DFT results

(101̄0) Fe₃As surface (P6₃/mmc, No. 194), 13.0 Å film | mBEEF | density of electronic states g(E) within roughly 0.2 eV on either side of the Fermi level 0.493 states/eV per atom | spin polarisation near the Fermi level -14.48 % | maximum atom-resolved spin moment 2.748 μB
Co₂MoTi₃SiGe₂ (Pm, No. 6) | SevenNet-0 (machine-learned potential) | compression modulus 162 GPa
In₂YCsBr₆ (R3, No. 146), S substituting for Br (site 1 of 2), 1 in 18 | DFT-LDA (remark: doubtful: it includes the strain energy of another functional's geometry) | substitution energy E_sub 1.4 eV
Cu₂Co₃Y (P6/mmm, No. 191), Ir substituting for Co, 1 in 18 | GGA-PBEsol | density of electronic states g(E) within roughly 0.4 eV on either side of the Fermi level 0.911 states/eV per atom | spin polarisation near the Fermi level -49.93 % | net spin magnetisation per cell 20.92 μB | maximum atom-resolved spin moment 1.378 μB
AgRhMg₆ (I4/mmm, No. 139), neutral vacancy on the Ag sublattice, 72-atom cell | GGA-PBEsol | density of electronic states g(E) within roughly 0.4 eV on either side of the Fermi level 0.352 states/eV per atom
wurtzite GaAs (P63mc) | HSE | calculated largest spacing between adjacent energy levels near the Fermi level 1.284 eV | calculated E_LUMO − E_HOMO 1.284 eV; vs measured: GaAs (F-43m): band gap 1.4 eV (300 K)
Al₃Pt₄MgCa₂ (P4̄m2, No. 115), Li substituting for Mg, 1 in 4 | HSE | density of electronic states g(E) within roughly 0.4 eV on either side of the Fermi level 0.319 states/eV per atom
(110) GaZnScCa surface (F4̄3m, No. 216), 4.9 Å film | r2SCAN+SOC | density of electronic states g(E) within roughly 0.2 eV on either side of the Fermi level 0.658 states/eV per atom